Simulation summary

Formula & Space group & Case & Functional & Remark & Surface formation energy [J/m2] & measured \\
\hline
trigonal platinum antimonide (PtSb2) & P-3m1 & (11-20) facet, film 9.8 angstroms in thickness & PET-MAD-S 1.6 (machine-learned potential) & - & 0.88 & - \\
Ru2CoNi3Al6 & Cmmm & (010) surface, 18.7 Å film & PBE & - & 1.79 & - \\
orthorhombic ordered PtGe0.5Si0.5 & Pmn2_1 & (1 0 0) facet, film 7.3 angstroms in thickness & PBE & - & 1.22 & - \\
trigonal AlInNSb & P3m1 & (11-20) facet, film 7.8 angstroms in thickness & PET-OMat-S (machine-learned potential) & - & 0.14 & - \\
fcc Pd & - & (1 1 1) facet, film 20.1 angstroms in thickness & LDA & doubtful: it includes the strain energy of another functional's geometry & 1.88 & Pd (fcc, Fm-3m): mean surface energy 2.1 J/m² \\
monoclinic cadmium zinc sulfide (Cd2ZnS3) & C2 & (1 0 0) facet, film 12.0 angstroms in thickness & r2SCAN & - & 0.48 & - \\
antifluorite Li2S & Fm-3m & (110) surface, 6.0 Å film & RPBE & doubtful: it includes the strain energy of another functional's geometry & 0.54 & - \\
CuPt-ordered GaAs0.5Sb0.5 & - & (11-20) facet, film 6.3 angstroms in thickness & PET-OMat-S (machine-learned potential) & - & 0.48 & - \\
TiO2-II & Pbcn & (010) surface, 10.9 Å film & rigid-ion Morse (force field) & - & 1.47 & TiO2 (rutile, P42/mnm): mean surface energy 2.2 J/m² (surface enthalpy) \\
tetragonal LaSi2TaO8 & I-4m2 & (1 0 0) facet, film 10.3 angstroms in thickness & SevenNet-0+D3(BJ) (machine-learned potential) & - & 0.66 & - \\
4H-Ag & - & (0001) facet, film 16.3 angstroms in thickness & PBEsol & - & 1.01 & Ag (Fm-3m): mean surface energy 1.14 J/m² \\
orthorhombic CuSe2 & - & (1 0 0) facet, film 9.9 angstroms in thickness & LDA & - & 0.66 & - \\
tetragonal barium hafnium oxide (Ba2HfO4) & I4/mmm & (0 0 1) facet, film 20.3 angstroms in thickness & PBEsol & doubtful: it includes the strain energy of another functional's geometry & 0.58 & - \\
monoclinic AlAuAsBr & Cc & (0 1 0) facet, film 18.2 angstroms in thickness & PBE & doubtful: it includes the strain energy of another functional's geometry & 0.25 & - \\
B11 AgTi & P4/nmm & (1 0 0) facet, film 8.6 angstroms in thickness & PBEsol & - & 1.85 & - \\
B19 PtTi & Pmma & (1 0 0) facet, film 9.3 angstroms in thickness & WC & doubtful: it includes the strain energy of another functional's geometry & 2.09 & - \\